Computed values

Cs3Rb3Cl2Br4 (space group C2); optB88-vdW; effective mass of electrons 0.43 mₑ
SnAs2Te4 (space group R-3m); r²SCAN+rVV10 (remark: doubtful: the gap is so narrow that the bands may be inverted); effective mass of electrons 0.05 mₑ
Rb2MgO2 (space group Ibam); r2SCAN meta-GGA; effective mass of electrons 0.36 mₑ
ScZnGaO4 (space group Imma); r²SCAN+D3(BJ); effective mass of electrons 0.31 mₑ
SrCaAuP (space group F-43m); rSCAN; effective mass of electrons 0.17 mₑ
InGaAlSb3 (space group Cc); DFT-LDA; effective mass of electrons 0.03 mₑ
Al3P2As (space group P3m1); DFT-LDA; effective mass of electrons 0.31 mₑ
ZnAlAsSe (space group R3m); HSE06 hybrid DFT; effective mass of electrons 0.14 mₑ
KTlO2 (space group P-3m1); DFT (PBEsol); effective mass of electrons 0.30 mₑ
NaBa2TaO5 (space group Immm); r2SCAN meta-GGA; effective mass of electrons 0.52 mₑ
KSnSb (space group R3m); vdW-DF2 (remark: doubtful: the gap is so narrow that the bands may be inverted); effective mass of electrons 0.36 mₑ
Cd3Zn2STe4 (space group R3m); r2SCAN meta-GGA; effective mass of electrons 0.12 mₑ
Ag4C2SO5 (space group Pm); r²SCAN+D4; effective mass of electrons 1.26 mₑ
Cu2ZnI4 (space group P-42m); GFN1-xTB (tight binding); effective mass of electrons 0.25 mₑ
BeMg4Se5 (space group I-4); r2SCAN meta-GGA; effective mass of electrons 0.21 mₑ
YBiO4 (space group C2/c); r2SCAN meta-GGA; effective mass of electrons 0.36 mₑ